Computed values

Task: estimate the BEEF-vdW result for Zn substituting for In in ordered Zr₃In₀.₅Al₀.₅ (P4/mmm, tetragonal) (1 out of 4) (remark: doubtful: it includes the strain energy of another functional's geometry).
Answer: substitutional energy 0.34 eV

Q: What does r2SCAN meta-GGA give for Sn substituting for Si in Al1 Ba1 Cu1 Si2 (I4̄m2, tetragonal) (1 out of 10)?
A: The substitutional energy is -0.01 eV.